Compound	Symmetry	Case	Functional	Remark	Result
the reaction cyclo[CH2CHCHCHCHCHCHCH]* → cyclo[CHCHCHCHCHCHCHCH]* + H* on Cu(111)	-	-	r2SCAN+rVV10//rev-vdW-DF2	the same calculation in rev-vdW-DF2 missed its lab check	reaction barrier measured from the adsorbed reactant 0.96 eV
amorphous SiO2 with 4.1 OH per nm²	-	etch step (*O)SiF3 + H2(g) → *OH + SiHF3(g) (H2 breaking the last Si-O back bond; once the site has reacted with 2 HF), at the Si that starts bonded to F at 1.56, F at 1.57, F at 1.57 and O at 1.60 Å, whose 1.60 Å bond breaks, 1.45 nm² cell	HSE06-D3(BJ)//r2SCAN+rVV10	one patch of a glass that a learned potential made; one site of one small amorphous model; the surface is metastable, as it has a lower form	calculated E_g of the thin slab before reaction, surface states included 7.52 eV; position of the slab's highest filled level prior to reaction, with the vacuum level set to zero -9.15 eV; energy of the lowest unoccupied state of the initial slab, referenced to vacuum -1.63 eV; calculated energy gap E_g of the thin slab with its surface states at the transition state 7.45 eV; calculated electronic band gap of the thin slab model at the end of the step, including surface states, with any evolved gas removed 7.49 eV; top of the slab's occupied states relative to vacuum at the end of the step, with any evolved gas removed -9.05 eV
gas-phase dissociative electron attachment e⁻ + AlCl2(OMe) → AlCl2⁻ + OCH3	-	-	CCSD(T)//ωB97X-D3(BJ)	not checked against measurements	thermochemical threshold at 0 K 2.58 eV
wurtzite-structure GaN with 33.3% of its cation sites occupied by Y	-	film orientation (0001), +1% biaxial strain, Ga32Y16N48 simulation cell, one quasi-random structure	PBEsol	not checked against measurements	ε_11^S (static, ⊥ c) 12.43; ε_zz (static, z ∥ c) at constant strain 16.78
hydrogen-terminated Si(001)-2×1 surface	-	reaction Si3H8(g) + H* → SiH3* + Si2H6(g) (exchange with a surface group; the molecule's Si atom gives one of its own H atoms to the leaving group, and takes the surface's) at a surface Ge atom next to Ge, cell cross-section 2.36 nm² parallel to the surface	r2SCAN+rVV10	-	lower bound on the imaginary frequency of the transition state 79 cm^-1
SiCl3(a) → SiCl2(a) + Cl(a) on CoSi2(110)-Co/Si	-	-	optB88-vdW//rev-vdW-DF2	not checked against measurements	energy of reaction with all species adsorbed separately 0.00 eV
Rh + Lu system (two neutral atoms in free space)	-	lowest electronic state found, unrestricted calculation	scalar-relativistic PBE0	unlike r2SCAN's	net unpaired electron count at an internuclear distance of 0.8 Å 0.00
orthorhombic intermetallic CaAuSn	#44	cell setting with a < b < c	r2SCAN	-	lattice constant a 4.752 Å; unit-cell edge length b 7.349 Å; unit-cell parameter c 8.249 Å
gas-phase reaction AlBr3 + H2S → AlBr2(SH) + HBr	-	-	ωB97M(2)//PBE0-D3(BJ)	not checked against measurements	reaction enthalpy ΔH_r at T = 298 K 42.1 kJ mol⁻¹
fluorinated bixbyite In2O3(111), with 3.4 F per nm²	-	reaction In* + 3 F* + SiI4(g) → In vacancy + InF2I(g) + SiFI3(g) at a top In atom (originally bonded to 3 O and 3 F), 1.78 nm² cell	RPBE//r2SCAN+rVV10	r2SCAN+rVV10 missed its lab check on which materials etch	overall reaction energy per atom removed 2.40 eV
subsurface interstitial O under the Si-terminated Mo3Si(110) surface	-	the most weakly bound atom of an adsorbed layer of 4.4 O atoms/nm² (3 per cell), with the others left on the surface, most stable site up to 2.15 Å deep	rev-vdW-DF2	a host atom moved far off its site	O height above the topmost atoms of the clean surface -0.41 Å; O–Si NN distance 1.77 Å; O–Mo NN distance 2.10 Å; distance from O to its nearest O neighbor in the adlayer 2.55 Å; Bader charge on O -1.37 e
N2O adsorbate on a free graphene layer	-	molecularly adsorbed at 0.77 per nm²	r2SCAN+rVV10	-	net atoms-in-molecules (Bader) charge on the adsorbate -0.01 e; adsorption-induced work function change 0.00 eV
H–I bond cleavage in adsorbed HI, leaving H* and I*, on CoSi(100) with mixed Co/Si termination	-	-	harmonic transition-state theory on rev-vdW-DF2	this method missed its lab check on barriers; the saddle is mainly another motion than the bond's breaking	decadic logarithm of the forward rate coefficient in s⁻¹ at 200 °C 11.8; decadic logarithm of the forward rate coefficient in s⁻¹ at 300 °C 11.8; decadic logarithm of the forward rate coefficient in s⁻¹ at 400 °C 11.8; log10 of the reverse reaction rate per site in s⁻¹ at unit coverages and 300 °C 3.4; log10 of the probability of reaction per surface impingement from the gas at 300 °C 0.0
cubic intermetallic Al2Ca	#227	Al_i	RPBE	not checked against measurements	effective defect formation energy in the stoichiometric compound at 300 °C 2.77 eV
layer of (100)-oriented o-Hf0.5Zr0.5O2 with an amorphous SiO2 underlayer	-	O atom (bonded to 2 Hf at 2.02 to 2.37 Å and 1 Zr at 2.05 Å; 4.2 Å from the defect's centre; 2.9 Å into the orthorhombic Hf0.5Zr0.5O2 from the interface) at interstitial H (charge -1; 4.1 Å into the orthorhombic Hf0.5Zr0.5O2 from the interface) in a stack	r2SCAN ΔSCF on HSE06 geometries	atoms' shifts narrowly missed their lab check; one small model of the interface; the alloy is an ordered stand-in	ΔE_B(O 1s) relative to the same atom in the defect-free system -0.06 eV
Si(100)-(2×1) with H-Si-Si-H surface dimers (one H per dimer atom)	-	HfCl4 adsorbed, cell footprint 1.18 nm²	r2SCAN+rVV10	-	Δμ per cell on adsorption (positive for positive end outward) -0.26 e Å; zero-point correction to the adsorption energy, ΔE_ZPE 0.01 eV; adsorption entropy ΔS_ads at 250 °C and 1 bar, harmonic approximation -160 J/(mol K)